{"formula": "MgLa2TiO6(010)", "sg": "P21/c, #14", "case": "slab thickness = 5.6 Å", "xc": "DFT-PBEsol", "surface energy [J/m²]": 1.12}
{"formula": "GaAl2N2As(100)", "sg": "P21, #4", "case": "slab thickness = 10.3 Å", "xc": "PBE+D3(BJ)", "remark": "doubtful: it includes the strain energy of another functional's geometry", "surface energy [J/m²]": 1.19}
{"formula": "vacancy-ordered double perovskite cesium hexaiodostannate(IV)", "case": "(111) surface, slab thickness = 20.9 Å", "xc": "DFT-PBE", "surface energy [J/m²]": 0.04}
{"formula": "chalcopyrite copper aluminum sulfide(110)", "sg": "I-42d, #122", "case": "slab thickness = 9.4 Å", "xc": "DFT (LDA)", "remark": "doubtful: it includes the strain energy of another functional's geometry", "surface energy [J/m²]": 0.72}
{"formula": "CeNi2B2C", "sg": "I4/mmm", "case": "(100) surface, 5.4 Å film", "xc": "DFT-PBEsol", "surface energy [J/m²]": 2.32}
{"formula": "Li3In(110)", "sg": "Fm-3m, #225", "case": "slab thickness = 4.7 Å", "xc": "DFT-PBE", "surface energy [J/m²]": 0.56}
{"formula": "elemental silver (Ag)", "sg": "Fm-3m, #225", "case": "(110) surface, slab thickness = 5.7 Å", "xc": "DFT-PBE", "remark": "doubtful: it includes the strain energy of another functional's geometry", "surface energy [J/m²]": 0.86, "expt.": "Ag (Fm-3m): mean surface energy 1.14 J/m² (crystal-vapor)"}
{"formula": "Hf2Pd(100)", "sg": "I4/mmm, #139", "case": "slab thickness = 9.8 Å", "xc": "DFT-PBEsol", "surface energy [J/m²]": 2.28}
{"formula": "TiNbGe2(010)", "sg": "Cmmm, #65", "case": "slab thickness = 7.0 Å", "xc": "DFT-PBEsol", "surface energy [J/m²]": 1.33}
{"formula": "fcc gold(111)", "case": "slab thickness = 11.8 Å", "xc": "PBEsol+D3(BJ)", "remark": "doubtful: it includes the strain energy of another functional's geometry", "surface energy [J/m²]": 1.77, "expt.": "Au (Fm-3m): mean surface energy 1.35 J/m²"}
{"formula": "InAlN2(010)", "sg": "Pmc21, #26", "case": "slab thickness = 11.6 Å", "xc": "CHGNet 0.3.0 (machine-learned potential)", "surface energy [J/m²]": 0.82}
{"formula": "TiPtSi2(100)", "sg": "Pmn21, #31", "case": "slab thickness = 7.1 Å", "xc": "DFT (LDA)", "remark": "doubtful: it includes the strain energy of another functional's geometry", "surface energy [J/m²]": 1.67}